With HSE06, we obtain for a (010) slab of Mg$_2$HgSe$_3$ [Cc] (19.1-Å-thick slab) a ⟨d$_{NN}$⟩ of 2.567 angstrom, a distance between the top and bottom atomic planes of the slab of 17.28 angstrom and a minimum nearest-neighbour distance of 2.504 angstrom.
With GGA-PBEsol, we obtain for the (110) surface of Rh3Co7 [Amm2] (7.8 Å film) a ⟨d$_{NN}$⟩ of 2.403 angstrom, a distance between the top and bottom atomic planes of the slab of 7.262 angstrom and a minimum nearest-neighbour distance of 2.297 angstrom.
With r²SCAN, we obtain for the (11-20) surface of BaPdAs [P-6m2] (6.5 Å film) a ⟨d$_{NN}$⟩ of 2.741 angstrom, a distance between the top and bottom atomic planes of the slab of 4.470 angstrom and a minimum nearest-neighbour distance of 2.411 angstrom.
Calculations on the (100) surface of MgCd4Se5 [I-4] (14.4 Å film) with HSE06 yield a ⟨d$_{NN}$⟩ of 2.558 angstrom, a distance between the top and bottom atomic planes of the slab of 14.03 angstrom and a minimum nearest-neighbour distance of 2.442 angstrom.
With r²SCAN, we obtain for a (100) slab of AgCuHgSiS$_4$ [I$\bar{4}$] (13.8-Å-thick slab) a ⟨d$_{NN}$⟩ of 2.252 angstrom, a distance between the top and bottom atomic planes of the slab of 13.63 angstrom and a minimum nearest-neighbour distance of 2.079 angstrom.
With r²SCAN, we obtain for a (100) slab of Ca$_2$LaAu$_2$ [P4/mbm] (11.8-Å-thick slab) a ⟨d$_{NN}$⟩ of 2.974 angstrom, a distance between the top and bottom atomic planes of the slab of 10.44 angstrom and a minimum nearest-neighbour distance of 2.816 angstrom.
Calculations on a (001) slab of Pt$_8$PdAl$_2$ [C2/m] (5.9-Å-thick slab) with r²SCAN yield a ⟨d$_{NN}$⟩ of 2.592 angstrom, a distance between the top and bottom atomic planes of the slab of 5.186 angstrom and a minimum nearest-neighbour distance of 2.520 angstrom.
Calculations on a (010) slab of TaWMo$_2$ [Imm2] (6.7-Å-thick slab) with r²SCAN yield a ⟨d$_{NN}$⟩ of 2.701 angstrom, a distance between the top and bottom atomic planes of the slab of 4.492 angstrom and a minimum nearest-neighbour distance of 2.669 angstrom.
Calculations on the (110) surface of CsRb4Br5 [I4/mmm] (10.4 Å film) with HSE06 yield a ⟨d$_{NN}$⟩ of 3.469 angstrom, a distance between the top and bottom atomic planes of the slab of 7.335 angstrom and a minimum nearest-neighbour distance of 3.433 angstrom.
Calculations on a (101) slab of U$_2$N$_2$Te [I4/mmm] (7.3-Å-thick slab) with GGA-PBEsol yield a ⟨d$_{NN}$⟩ of 2.337 angstrom, a distance between the top and bottom atomic planes of the slab of 5.723 angstrom and a minimum nearest-neighbour distance of 2.082 angstrom.
With GGA-PBEsol, we obtain for a (001) film of Mg2Sc2Zr (about 11 Å thick (on the ordered crystal's own axes), with Ag for the outermost Mg) a ⟨d$_{NN}$⟩ of 2.969 angstrom, a vertical distance between the top and bottom atoms of 8.033 angstrom and a first-neighbor distance from a substitutional site to the film's host atoms of 2.923 angstrom.
With r²SCAN, we obtain for the (110) surface of AgCu3 [P4/mmm] (3.8 Å film) a ⟨d$_{NN}$⟩ of 2.452 angstrom, a distance between the top and bottom atomic planes of the slab of 2.095 angstrom and a minimum nearest-neighbour distance of 2.371 angstrom.
Calculations on a (10$\bar{1}$0) slab of NiAl$_5$ [P$\bar{3}$m1] (4.9-Å-thick slab) with r²SCAN yield a ⟨d$_{NN}$⟩ of 2.505 angstrom, a distance between the top and bottom atomic planes of the slab of 4.427 angstrom and a minimum nearest-neighbour distance of 2.344 angstrom.
With HSE06+D3, we obtain for a 2D sheet of BiSeI [P2$_1$/m] (thickness of 2 layers) a ⟨d$_{NN}$⟩ of 2.934 angstrom, a vertical distance between the top and bottom atoms of 10.94 angstrom and a mean interlayer distance of 7.032 angstrom.
With r2SCAN+D3(BJ), we obtain for a 2D sheet of GeSeTe [C2/m] (thickness of 2 layers) a ⟨d$_{NN}$⟩ of 2.475 angstrom, a vertical distance between the top and bottom atoms of 13.04 angstrom and a mean interlayer distance of 7.345 angstrom.
With HSE06, we obtain for a (11$\bar{2}$0) slab of Cd$_3$Hg$_2$STe$_4$ [R3m] (4.5-Å-thick slab) a ⟨d$_{NN}$⟩ of 2.672 angstrom, a distance between the top and bottom atomic planes of the slab of 2.956 angstrom and a minimum nearest-neighbour distance of 2.465 angstrom.
Calculations on a (110) slab of V$_2$Al$_3$ [P4$_1$32] (9.4-Å-thick slab) with r²SCAN yield a ⟨d$_{NN}$⟩ of 2.504 angstrom, a distance between the top and bottom atomic planes of the slab of 8.517 angstrom and a minimum nearest-neighbour distance of 1.895 angstrom.
Calculations on a (100) slab of NbVB [I4/mmm] (4.9-Å-thick slab) with r²SCAN yield a ⟨d$_{NN}$⟩ of 2.303 angstrom, a distance between the top and bottom atomic planes of the slab of 3.650 angstrom and a minimum nearest-neighbour distance of 2.182 angstrom.
With GGA-PBEsol, we obtain for a (100)-cut slab of HfPtPd$_2$ (~10 Å thick ({110} of the parent tetragonal lattice), outermost Pd replaced by Ni) a ⟨d$_{NN}$⟩ of 2.649 angstrom, a vertical distance between the top and bottom atoms of 7.646 angstrom and a first-neighbor distance from a substitutional site to the film's host atoms of 2.571 angstrom.
With r²SCAN, we obtain for a (10$\bar{1}$0) slab of Pt$_2$PdTe$_6$ [P$\bar{3}$1m] (12.1-Å-thick slab) a ⟨d$_{NN}$⟩ of 2.633 angstrom, a distance between the top and bottom atomic planes of the slab of 10.31 angstrom and a minimum nearest-neighbour distance of 2.593 angstrom.
Calculations on a (11$\bar{2}$0) slab of BaCaAs$_2$ [P$\bar{6}$m2] (7.1-Å-thick slab) with r²SCAN (remark: doubtful: the cells may differ in a second way, such as a distortion that only some of them made, so their differences needn't come from the stated change) yield a ⟨d$_{NN}$⟩ of 2.785 angstrom and a distance between the top and bottom atomic planes of the slab of 5.258 angstrom.
With GGA-PBEsol, we obtain for a (010) slab of Tb$_2$Mo$_3$Si$_4$ [P2$_1$/c] (3.4-Å-thick slab) a ⟨d$_{NN}$⟩ of 2.503 angstrom, a distance between the top and bottom atomic planes of the slab of 2.756 angstrom and a minimum nearest-neighbour distance of 2.370 angstrom.
Calculations on a (110) slab of CsVCl$_6$ [F$\bar{4}$3m] (7.1-Å-thick slab) with HSE06 yield a ⟨d$_{NN}$⟩ of 2.401 angstrom, a distance between the top and bottom atomic planes of the slab of 7.110 angstrom and a minimum nearest-neighbour distance of 2.206 angstrom.
With r²SCAN, we obtain for a (100) slab of SrPt$_2$GaAl [I$\bar{4}$m2] (8.4-Å-thick slab) a ⟨d$_{NN}$⟩ of 2.632 angstrom, a distance between the top and bottom atomic planes of the slab of 6.269 angstrom and a minimum nearest-neighbour distance of 2.462 angstrom.
With r²SCAN, we obtain for the (100) surface of Ti4Nb4Zn [I4/mmm] (18.7 Å film) a ⟨d$_{NN}$⟩ of 2.761 angstrom, a distance between the top and bottom atomic planes of the slab of 17.13 angstrom and a minimum nearest-neighbour distance of 2.717 angstrom.
Calculations on the (110) surface of Mg3AgCu2 [P4/mmm] (4.4 Å film) with r²SCAN yield a ⟨d$_{NN}$⟩ of 2.659 angstrom, a distance between the top and bottom atomic planes of the slab of 3.216 angstrom and a minimum nearest-neighbour distance of 2.590 angstrom.
Calculations on the (001) surface of Ta2RuPt [C2/m] (14.5 Å film) with r²SCAN yield a ⟨d$_{NN}$⟩ of 2.686 angstrom, a distance between the top and bottom atomic planes of the slab of 12.25 angstrom and a minimum nearest-neighbour distance of 2.661 angstrom.
Calculations on a (010) slab of Sc$_2$TiRu$_3$Si$_3$ [Amm2] (5.8-Å-thick slab) with r²SCAN yield a ⟨d$_{NN}$⟩ of 2.499 angstrom, a distance between the top and bottom atomic planes of the slab of 4.567 angstrom and a minimum nearest-neighbour distance of 2.354 angstrom.
With r2SCAN+D3(BJ), we obtain for a 2D sheet of HfTeSe$_4$ [P2/m] (thickness of 4 layers) a ⟨d$_{NN}$⟩ of 2.698 angstrom, a vertical distance between the top and bottom atoms of 21.69 angstrom and a mean interlayer distance of 6.167 angstrom.
Calculations on the (110) surface of MgYPt2 [Fm-3m] (7.0 Å film) with r²SCAN yield a ⟨d$_{NN}$⟩ of 2.802 angstrom, a distance between the top and bottom atomic planes of the slab of 4.852 angstrom and a minimum nearest-neighbour distance of 2.732 angstrom.
With r²SCAN, we obtain for a (110) slab of ScTiCu$_4$Al$_2$ [I4$_1$/amd] (10.7-Å-thick slab) a ⟨d$_{NN}$⟩ of 2.562 angstrom, a distance between the top and bottom atomic planes of the slab of 9.010 angstrom and a minimum nearest-neighbour distance of 2.528 angstrom.
Calculations on a (010) slab of Al$_5$PAsSb$_3$ [Imm2] (6.3-Å-thick slab) with HSE06 yield a ⟨d$_{NN}$⟩ of 2.526 angstrom, a distance between the top and bottom atomic planes of the slab of 4.871 angstrom and a minimum nearest-neighbour distance of 2.359 angstrom.